## CdGaGeInN4 (Pc, No. 7)
DD-r2SCANH with spin-orbit coupling results
calculated bandgap energy: 2.1 eV

## As2Hf2Ni (P63/mmc, No. 194)
DFT (r2SCAN) results
calculated bandgap energy: 0.0 eV